First-principles data

According to r²SCAN, a (213̄0)-oriented rhombohedral AlRu₇Ti₆ surface (R3̄, no. 148) has a work function of 3.85 eV.
According to HSE06+D3, triclinic Ge₂As₂S₆ClF (P1̄, no. 2) has a calculated least direct gap of 3.35 eV, a calculated band gap with spin-orbit coupling of 3.33 eV, a density of 3.21 g/cm³ and an energy above competing phases of 34 meV/atom.
According to r²SCAN, a (310)-oriented cubic Sn₄RhTh₄ surface (P4̄3m, no. 215) has a surface energy of 0.96 J/m².
At the r²SCAN level, triclinic AlMg₂Sr₂LiN₄ (P1, no. 1) shows a magnetic moment of 0.00 μB per atom.
According to r²SCAN, orthorhombic LaSiN₂ (Cmce, no. 64) has a bulk modulus of 136 GPa.
At the r²SCAN level, monoclinic HgLi₄TeO₆ (C2, no. 5) shows a shear modulus of 31 GPa and a Young's modulus of 83 GPa.
According to r²SCAN+rVV10, tetragonal In₂CdGeAs₄ (I4̄2m, no. 121) has a density of 5.59 g/cm³, an energy above competing phases of 6 meV/atom and a cohesive energy of 3.11 eV/atom.
At the r²SCAN level, cubic V₄Cu₃LaO₁₂ (Im3̄, no. 204) shows a magnetic moment of 0.10 μB per atom.
According to r²SCAN+rVV10, tetragonal YLiF₄ has a hole self-trapping energy of 1.76 eV, a depth of the self-trapped hole's level of 4.20 eV and a hole hopping barrier of 0.00 eV.
At the r²SCAN level, a (130)-oriented orthorhombic ZrSc₂Ge₃ surface (Pnma, no. 62) shows a surface energy of 1.21 J/m².
According to r²SCAN, monoclinic InCu₂S₃ (Cc, no. 9) has a shear modulus of 24 GPa and a Young's modulus of 64 GPa.
At the r²SCAN level, cubic TaIrBa₂O₆ (Fm3̄m, no. 225) shows a bulk modulus of 188 GPa.